First-principles data

Task: estimate the HSE06 result for W impurity on the Ti site at the interface between C54-phase TiSi$_{2}$(111) and Si(001) (1.12×10¹⁴ cm⁻²) (remark: an idealized interface; the same calculation in r2SCAN failed its lab check).
Answer: electron barrier height 0.46 eV and Schottky barrier height for holes 0.69 eV

Task: estimate the r²SCAN+rVV10 with HSE06 band edges result for MoSSe monolayer (S side down)/VTe$_{2}$ (remark: this method failed a lab check: a barrier's change between two contacts, against spectra).
Answer: n-type SBH 0.548 eV and p-type SBH 1.399 eV

Q: What does r²SCAN+rVV10 with HSE06 band edges give for CdS(10$\bar{1}$0) (P6$_{3}$mc) with a Co$_{2}$B(110) (I4/mcm) overlayer (remark: this method failed a lab check: a barrier's change between two metals on one substrate)?
A: The n-type SBH is 0.41 eV and the p-type SBH is 1.78 eV.

Q: What does r²SCAN with HSE06 band edges give for the CaSi–CdTe(110) interface (remark: this method failed a lab check: a barrier's change between two contacts on one III–V crystal; this method failed a lab check: a barrier's change between two nitrides or other such compounds on Si or Ge)?
A: The n-type SBH is -0.27 eV and the p-type SBH is 1.51 eV.